Task: estimate the GGA-PBE result for the (112̄0) molybdenum monophosphide surface in #187 (6.5 Å thick layer).
Answer: mean distance to the nearest neighbour 2.415 Å, distance between the film's outermost nuclei 5.130 Å and shortest distance between two atoms 2.380 Å

Task: estimate the vdW-DF-C09 result for the (112̄0) Li₂TaNbO₆ surface in #148 (7.7 Å thick layer).
Answer: ionization energy 6.81 eV

Task: estimate the PET-MAD-S 1.6 (machine-learned potential) result for IrRhAl₂ in #123.
Answer: formation energy -1.10 eV per atom

Task: estimate the GGA-PBE result for GaAlNAs in #160.
Answer: volume 17.1 Å³ per atom

Q: What does GGA-PBEsol give for the (100) surface of CsCNS in Pnma (8.2 Å film)?
A: The electron affinity is 1.36 eV.

Q: What does GGA-PBE give for a neutral zinc interstitial in MgZnO₂ in #31 (32-atom host supercell)?
A: The largest shift of a host atom is 1.073 Å.

Q: What does MACE-MPA-0 (machine-learned potential) give for neutral oxygen at an interstitial site in Pb₂TeS in #166 (28-atom supercell, referenced to the pure elements)?
A: The formation energy is -0.72 eV.

Task: estimate the GGA-PBEsol result for the (101̄0) CoPd surface in #166 (3.8 Å thick layer).
Answer: surface energy 2.11 J/m²

Q: What does r²SCAN+D4 give for a nanosheet of Sb₂SSeTe in #160 (N = 2 layers)?
A: The cleavage energy is 0.33 J/m².

Task: estimate the GGA-PBE result for substitutional tantalum on the molybdenum site in MoCr₂Si₆ in #21 (1 out of 4) (remark: doubtful: the moment doesn't fit the electron count, so bands are partly filled on this k-mesh).
Answer: net spin moment of the cell 0.578 μB and largest spin moment on one atom 0.100 μB

Task: estimate the GGA-PBEsol result for the (001) metallic silver surface in #225 (10.1 Å thick layer).
Answer: density of states within about 0.2 eV of the Fermi level 0.261 states/eV per atom

Task: estimate the r²SCAN result for N substituting for O (next to 1 Ti) in Pb2ZrTiO6 in P4mm (8.33% N).
Answer: calculated widest gap near the Fermi level 1.896 eV and calculated gap between filled and empty levels 0.000 eV

Q: What does DFT-LDA give for Si substituting for P in Ga2Al2N3P in P3m1 (1 in 4) (remark: doubtful: it includes the strain energy of another functional's geometry)?
A: The substitution energy is 1.49 eV.

Task: estimate the MACE-MPA-0 (machine-learned potential) result for Na2InAgH4O4 in I-42m (remark: doubtful: it relaxed to a cell whose proportions differ from the given one's by over 8%).
Answer: highest zone-centre vibration of the computed cell 3575 cm⁻¹ and energy of mixing from NaInH2O2 and NaAgH2O2 in the C2 structure 5.022 meV/atom

Task: estimate the AM05 result for HfTa₂C₃ in #12.
Answer: density of states within about 0.4 eV of the Fermi level 0.270 states/eV per atom

Task: estimate the PET-OMAD-S (machine-learned potential) result for Ba₃Pb₇Ge₂ in #12.
Answer: shear modulus (Hill average) 13.25 GPa, Young's modulus (Hill average) 34.73 GPa, highest zone-centre vibration of the computed cell 153.3 cm⁻¹, Poisson's ratio (Hill average) 0.311, longitudinal speed of sound in a polycrystal 2.329 km/s and transverse speed of sound in a polycrystal 1.220 km/s